cubic LaSb(100)/orthorhombic Ca2SnO4(101) was studied in r2SCAN+rVV10 with HSE06 band edges (remark: this method failed a lab check: a barrier's change between two metals on one substrate), where its barrier height Φ_Bn equals 0.82 eV and its barrier height Φ_Bp equals 3.66 eV.
P-3m1 Ta2C(01-11) on P42/mnm MnO2(100) was studied in r2SCAN+rVV10 with HSE06 band edges (remark: this method failed a lab check: a barrier's change between two metals on one substrate), where its barrier height Φ_Bn equals 0.12 eV and its barrier height Φ_Bp equals 1.66 eV.
P-4m2 AlInP2(100) [zincblende (110)] on Fm-3m HfO2(110) was studied in r2SCAN+rVV10 with HSE06 band edges, where its valence-band edge of AlInP2 above that of HfO2 equals 3.09 eV and its conduction-band edge of AlInP2 above that of HfO2 equals -0.15 eV.
cubic TbHg(100)/cubic Ge(100) was studied in r2SCAN+rVV10 with HSE06 band edges (remark: this method failed a lab check: a barrier's change between two metals on one substrate; 4f levels left out), where its barrier height Φ_Bn equals 0.68 eV and its barrier height Φ_Bp equals -0.01 eV.